First-principles data

With HSE12s, we obtain for a thin (001)-oriented layer of Ca2O3Sc (roughly 10 Å in thickness, a {110} face of the cubic parent, outermost calcium substituted with magnesium) a density of states within about 0.2 eV of the Fermi level of 0.230 states/eV per atom.
With r2SCAN-L, we obtain for AlCCrTa (P63mc, no. 186) a density of states within about 0.2 eV of the Fermi level of 0.550 states/eV per atom.
With HSE06, we obtain for a (101) film of Mg2PdSn2 (about 9 Å thick (on the ordered crystal's own axes)) a density of states within about 0.2 eV of the Fermi level of 0.168 states/eV per atom.
Calculations on SrAg2GeSi (I4mm) with rev-vdW-DF2 yield a density of states within about 0.2 eV of the Fermi level of 0.293 states/eV per atom.